Computed values

Calculations on Cl occupying the oxygen site in a-Ga2O3 (at an O site originally bonded to Ga at 1.81 Å, Ga at 1.89 Å, Ga at 1.90 Å) with r2SCAN (remark: a learned potential made the glass; not checked against measurements; one site in one model; one of its charges may have a lower form; the ion has left its site, so it's more like an interstitial near a neutral vacancy; includes a lasting rearrangement of the glass) yield a (+1/-1) CTL below the CBM of -0.01 eV. With rev-vdW-DF2, we obtain for the band of the torsion of CH3 bonded to N (mixed with the skeletal bend at N bonded to two C and In; skeletal bend at In bonded to N and three P; one mode per cell) at the reacting site after the step SiMe3(NMe2) → SiMe3* + NMe2* on InP(110), clean surface (1.5 nm² cell) (remark: the product may have lower forms) a harmonic wavenumber of 301 cm^-1. Calculations on a Mo atom occupying a Ti lattice site in antiferrodistortive SrTiO3 (charge +1, spin 1/2, about C1 symmetry, nucleus: Mo with 6 O at 1.86 to 2.02 Å, part of the defect and with the most spin) with PBEsol on HSE06 geometries (remark: not checked against measurements; some of the distortion may be the host's own) yield an eQV_zz/h for ⁹⁵Mo of 1.85 MHz. Calculations on Zn on Al's site next to interstitial H in α-Al2O3 (R-3c) (net spin 2 μB at charge +2 and 1 μB at charge +1) with DD-r²SCAN (remark: it has rearranged away from the named sites; such values missed their lab check) yield an energy released on relaxing charge state +2 from the equilibrium geometry of charge state +1 to its own of 1.78 eV and an energy released on relaxing charge state +1 from the equilibrium geometry of charge state +2 to its own of 1.64 eV. With HISS, we obtain for a pair made of a substitutional Ge dopant and a substitutional Zn dopant in Si (net spin 1 μB at charge -1 and 0 μB at charge -2) (remark: this method missed its lab check) a (-1/-2) CTL above the VBM of 0.86 eV and a (-1/-2) CTL below the CBM of 0.56 eV. With r²SCAN+rVV10, we obtain for initially bare anatase TiO2(001), after adsorbing 5.5 HF per nm² (1.28 nm² cell) (remark: a rebuilt layer, which a real surface needn't reach; from a provisional projection; the starting surface has a lower form) an initial-state average ICOHP of the back bonds to Ti left unbroken, for surface O that gains 2 added H neighbours of -5.30 eV and a post-modification mean ICOHP of surviving back bonds to Ti at surface O bonded to 2 added H of -2.79 eV. Calculations on an extra Cl atom in amorphous Ta50N32O18 (mean over cells, without zero-point energy) with PBEsol on rescaled r²SCAN geometries (remark: not checked against measurements; a cell of the glass isn't fully settled; the settled glass's own saddles weren't calculated, which makes the barrier unsure; a most stable site has a host atom moved to another place, and a lower one may have been missed; an unconverged hop may be higher; leaves out a cell with no converged saddle; for H in metallic glasses such barriers are mostly above the measured ones; a learned potential made the glass) yield an activation energy for diffusion of 4.72 eV. With HSE06 (partly with r²SCAN force constants) + T-matrix and Boltzmann transport, we obtain for a Sr atom occupying a Ga lattice site in rhombohedral ZnInGaO4 (R3m) (ordered model, charge -1, no free-carrier scattering, 1e20 defects/cm³, averaged over directions) (remark: the same calculation in r2SCAN missed its lab check on dopants that give free carriers; the defect's scattering is probably a little low; the real, disordered material conducts heat much less well) a kL (T = 200 K) of 30.3 W/(m·K), a kL (T = 400 K) of 14.0 W/(m·K) and a kL (T = 600 K) of 9.25 W/(m·K). Calculations on *NH2 + *O → *NH + *OH on the mixed Al/Ru-terminated RuAl(110) surface with r²SCAN+rVV10//rev-vdW-DF2 (remark: not checked against measurements; the slab's lower magnetic state isn't used) yield a ΔE_rxn (species adsorbed separately) of 0.10 eV. With r²SCAN on r²SCAN+rVV10 geometries, we obtain for a Si atom (in C6H18SbSi2Zn; bonded to 3 C and Sb; one of 2 alike) of the adsorbed product of the step O-ZnCl* + Sb(SiMe3)3 → O-Zn(Sb(SiMe3)2)* + SiMe3Cl (earlier: ZnCl2 binds at O-H and loses Cl as HCl) on (101) face of alpha-cristobalite SiO2 carrying 4.9 hydroxyls per square nanometre as single silanols (coverage 0.61 per nm²) (remark: the product may have lower forms; less sure, as electrons probably drifted into a level that the hole pulls down) a final-state Bader charge of Si, including the core-hole charge of 1.26 e and an increase in the adsorbate's Bader electron population with the core hole (an overestimate of the charge transfer) of 0.08. Calculations on a 4-layer stack of GaS in AbbA CaaC BccB CbbC stacking (sites lettered from the bottom, anions in capitals) with r²SCAN+rVV10 yield a lattice constant a (taken from the isolated layer and kept fixed) of 3.576 Å. With rev-vdW-DF2//r²SCAN+rVV10, we obtain for N adatom on H-terminated Ge(110) (one H per top-layer Ge atom) (coverage 0.74 per nm²) (remark: not checked against measurements; at best metastable, as a reacted form is lower in r2SCAN+rVV10; a bond of the surface opens) an adsorption energy (negative if bound) of -3.22 eV and an energy of adsorption from half an isolated N2 molecule of 1.94 eV. With rev-vdW-DF2//r²SCAN+rVV10, we obtain for the etch step *NH2 + *NH → *N + NH3(g) (NH3 forming from NH2 and a neighbouring NH; once the site has reacted with 3 HBr) on (100)-oriented TiN with a clean surface (1.16 nm² cell) (remark: not checked against measurements; a higher saddle may lie on the way; the initial surface may have a lower form; the reference surface relaxed to a lower form; the saddle covers only a later part of the step) an activation barrier of 0.46 eV. With BEEF-vdW on rescaled rev-vdW-DF2 geometries, we obtain for subsurface interstitial N under the Rh(100) surface (the most weakly bound atom of an adsorbed layer of 5.2 N atoms/nm² (3 per cell), with the others left on the surface, most stable site up to 2.15 Å deep) (remark: the same calculation in rev-vdW-DF2 missed its lab check on pure metals) an energy relative to adsorbed N of 1.15 eV. Calculations on a short-circuited Pt(111)/Hf0.5Zr0.5O2(111)/Pt(111) capacitor with the film in the ferroelectric Pca2_1 phase (6 cation planes thick, ordered alloy, fcc Pt strained to fit the film, abrupt single-domain model, polarization counted from cubic fluorite, with 1/2 O added for each outermost cation at its top interface, polarized toward the top interface, planes counted from the interface that the polarization points away from) with r²SCAN+rVV10 (remark: not checked against measurements; an electrode reconstructed; the film became distorted at an interface) yield a layer-resolved out-of-plane cation–anion polar shift (cation layer 1) of 0.18 Å, a layer-resolved out-of-plane cation–anion polar shift (cation layer 2) of 0.22 Å, a layer-resolved out-of-plane cation–anion polar shift (cation layer 3) of 0.22 Å, a layer-resolved out-of-plane cation–anion polar shift (cation layer 4) of 0.22 Å, a layer-resolved out-of-plane cation–anion polar shift (cation layer 5) of 0.23 Å and a layer-resolved out-of-plane cation–anion polar shift (cation layer 6) of 0.28 Å. With HSE06, we obtain for a pair made of a Ca atom occupying an Al lattice site and the H interstitial in AlN (charge +1, spin 1/2, about C1 symmetry, nucleus: N with 3 Al at 1.90 to 1.94 Å and 1 Ca at 2.24 Å, with the most spin) an a_iso(¹⁴N) of 22.8 MHz, a dipolar hyperfine coupling T of ¹⁴N (A∥ = A_iso + 2T) of 35.8 MHz, a ¹⁴N quadrupole coupling constant e²qQ/h of 5.27 MHz, a quadrupolar asymmetry parameter ηQ of 0.02, a ∫(ρ↑ − ρ↓) dV over the atom's Voronoi cell of 0.759 electrons and a net s-electron spin within the atom's projector augmented-wave sphere of 0.018 electrons. With PBEsol on r²SCAN+rVV10 geometries, we obtain for a free-standing (112) film of 8 cation layers cut from tetragonal (P42/nmc) Hf0.5Zr0.5O2 (indexed on a 3.6 × 3.6 × 5.2 Å cell, Hf and Zr in alternate planes, with 1 × (O replaced by 2 Cl) on each face per 37 Å² cell) (remark: not checked against measurements; it may have no barrier to the lower form; only metastable) a surface energy σ (mean of both faces, relative to the crystal and free HCl and H2O at 0 K) of 0.51 J/m², a ΔE vs. bulk m-phase (P21/c) and free HCl and H2O at 0 K of 251.6 meV per cation and an absolute value of the vacuum-level discontinuity across the film of 0.09 eV. With RPBE on rescaled r²SCAN geometries, we obtain for a freestanding 1.7-nm-diameter nanowire oriented along the [100] direction of tetragonal TaP (I41md) (48 atoms per repeat, as Ta24P24) (remark: not checked against measurements) a per-atom excess energy E_exc vs. bulk (0 K) of 0.498 eV per atom and an excess energy per unit nominal surface area at 0 K of 2.13 J/m². Calculations on the reactant complex of the gas-phase abstraction Ru(CH2CHCHCH2)(PhEt) + F → Ru(cyclo[C(CHCH3)CHCHCHCHCH])(CH2CHCHCH2) + HF (doublet; PhEt: ethylbenzene) with ωB97X-D3(BJ) yield a C–H distance (bond broken in the reaction) of 1.10 Å, a carbon-hydrogen bond order from Mayer analysis for the bond that the reaction breaks of 0.94, a d(F–H) for the bond formed by the reaction of 4.00 Å and a MBO of the F–H bond that forms in the reaction of 0.00. Calculations on a Nb atom occupying an Al lattice site in cubic ordered Ga0.875Al0.125As (F-43m) (an ordered alloy) with HSE06 yield an emission FWHM at 300 K for electron capture in charge state +1 of 0.18 eV. With PBEsol, we obtain for Mo_6 cluster on the hydroxylated (-111) surface of monoclinic HfO2 with 2.3 nm⁻² terminal OH and 2.3 nm⁻² bridging OH (lowest form found, unreacted with the surface) (remark: the same calculation in r2SCAN+rVV10 missed its lab check; the intact adatom is only metastable; rests on an intact structure that is metastable against reacting with the surface; a cluster reacted with the surface in this method; the flat form isn't level) a binding energy per atom relative to isolated adatoms (positive = bound) of 2.70 eV and a dissociation energy for loss of one atom as an isolated adatom of 3.88 eV. With r2SCAN, we obtain for cubic Al3Sc (Pm-3m) (L12 structure, in uniaxial strain normal to (110), lateral lattice held) (remark: not checked against measurements; approximate; only a few wavevectors were tested) a true stress at the onset of the first instability (soft phonon mode) of 14.7 GPa and a tensile engineering strain at first instability of 22.4 %. Calculations on the reaction Si-CH3 + CH3OH → Si-OCH3 + CH4 of one molecule with one Si-CH3 bond in organosilicate glass (SiCOH) with one methyl group to three Si (modelled as Si30C10O55H30) (at one 1.83 Å bond picked for a low transition state, with the attacked Si bonded to 3 O and 1 C, and the leaving C to 3 H and 1 Si at angles of 108°, 112° and 113° to the bond, with the molecule beside it, before it reacts) with r²SCAN+rVV10 (remark: the glass is a bond-switching model) yield an atoms-in-molecules (AIM) charge on the Si undergoing attack of 3.15 e, a Bader charge of the leaving carbon of -0.75 e, a Bader charge of the oxygen from the molecule of -1.18 e and a net Bader charge on the transferring H of 0.62 e. Calculations on the elementary step Ir(CH2CHCH2)3* → Ir(CH2CHCH2)2* + CH2CHCH2* on Ir(211) at an O precoverage of 7.7 nm⁻² (1.82 nm² cell) with harmonic transition-state theory on rev-vdW-DF2 (remark: this method missed its lab check on clean surfaces' barriers; may be too fast, as any rise to the separated fragments isn't counted) yield a log10 of the forward rate coefficient in s⁻¹ at 200 °C of 4.5, a log10 of the forward rate coefficient in s⁻¹ at 300 °C of 5.8, a log10 of the forward rate coefficient in s⁻¹ at 400 °C of 6.8 and a log10 of the reactive sticking coefficient at 300 °C, neglecting site blocking by the layer of 0.0.